DFT results

* initially bare GaN(10-10), after replacing 2 N by 3 O at 2.0 places per nm², reaction 2 N(surface) + 3 H2O(g) → 3 O(surface) + 2 NH3(g), 0.99 nm² cell: r²SCAN+rVV10 (remark: not checked against measurements) mean energy change of the reaction on going from zero to this coverage -3.26 eV, mean energy change of the reaction on going from 1.0 nm⁻² to this coverage -3.36 eV
* Cl-saturated Ge(111) (one Cl bonded to each top Ge atom) after 4.8 Cl per nm² has been adsorbed, reaction HCl(g) → Cl(surface) + 1/2 H2(g), 1.25 nm² slab cell: RPBE//r²SCAN+rVV10 (remark: r2SCAN+rVV10 missed its lab check on metals; a rebuilt layer, which a real surface needn't reach) mean energy change of the reaction on going from zero to this coverage 0.06 eV
* I adsorbed on clean Si(111)-2×2 (adatom and rest-atom structure), 5.2 atoms/nm², reaction 1/2 I2(g) → I(surface), 1.53 nm² slab cell: RPBE//r²SCAN+rVV10 (remark: r2SCAN+rVV10 missed its lab check on metals; a rebuilt layer, which a real surface needn't reach) mean energy change of the reaction on going from zero to this coverage -1.40 eV, mean energy change of the reaction on going from 3.9 nm⁻² to this coverage -0.86 eV
* initially bare 4H-SiC(11-20), after adsorbing 22.4 F per nm², reaction HF(g) → F(surface) + 1/2 H2(g), 1.07 nm² cell: RPBE//r²SCAN+rVV10 (remark: r2SCAN+rVV10 missed its lab check on metals; a rebuilt layer, which a real surface needn't reach) mean energy change of the reaction on going from zero to this coverage -0.99 eV
* initially bare α-Al2O3(1-102) with 0.8 × 10¹⁴ O atoms/cm² each replaced by 2 Cl, reaction O(surface) + 2 HCl(g) → 2 Cl(surface) + H2O(g), 1.22 nm² slab cell: RPBE//r²SCAN+rVV10 (remark: not checked against measurements) mean energy change of the reaction on going from zero to this coverage -0.74 eV
* O-adsorbed GaAs(110) (θ = 2.2 O/nm², initially adsorbate-free surface), reaction H2O(g) → O(surface) + H2(g), 1.35 nm² slab cell: RPBE//r²SCAN+rVV10 (remark: r2SCAN+rVV10 missed its lab check on metals; a rebuilt layer, which a real surface needn't reach) mean energy change of the reaction on going from zero to this coverage 0.17 eV
* initially bare Rh(111), after adsorbing 8.0 S per nm², reaction 1/2 S2(g) → S(surface), 0.75 nm² cell: rev-vdW-DF2//r²SCAN+rVV10 (remark: r2SCAN+rVV10 missed its lab check; r2SCAN+rVV10's magnetism here may be an artefact) mean energy change of the reaction on going from zero to this coverage -2.55 eV, mean energy change of the reaction on going from 5.4 nm⁻² to this coverage -1.54 eV